DFT results

formula	symmetry	system	theory	remark	result
NbCrSe5	#11	-	DFT-LDA	doubtful: it includes the strain energy of another functional's geometry	formation energy per atom -0.57 eV atom⁻¹
Al2Ga2N3As	#156	-3.6% axial strain along [0001] at fixed cross-section	DFT (r2SCAN)	-	average nearest-neighbor distance 1.943 Å; minimum first-shell coordination distance d_min of As 2.262 Å; maximum distance from As to its first-shell neighbors 2.375 Å
C12H8Br2AuN4	P-1	-	rVV10	doubtful: the cells may be in different spin or electronic states, so their differences needn't come from the stated change	formation energy per atom -0.02 eV atom⁻¹
Al4GaSb5	I-4	-	PBEsol+D3	doubtful	conduction-band effective mass 0.29 mₑ
Cd2LuSbO6	C2/m	-	DFT (r2SCAN)	-	average of the 5 shortest interatomic distances from the Cd site 2.337 Å
In4GaN5	#82	under biaxial strain of -1.2% in the (001) plane	DFT (PBEsol)	-	atomic volume 14.4 Å^3/atom
ZnFe2CrO6	#146	-	hybrid DFT (HSE06)	-	magnetic moment 0.40 μB per atom
HfZr2Pt2NiAl3	Imm2	-	DFT (PBEsol)	doubtful: the cells may differ in a second way, such as a distortion that only some of them made, so their differences needn't come from the stated change	energy per atom referenced to the Amm2 atomic arrangement -7.859 meV per atom